K2FeMo2O8·2H2O (P-1)
functional: r2SCAN+U
mean Bader basin volume (K): 19.6 Å³
mean Bader basin volume (Fe): 9.7 Å³
mean Bader basin volume (Mo): 11.1 Å³
mean Bader basin volume (O): 17.5 Å³
mean Bader basin volume (H): 1.8 Å³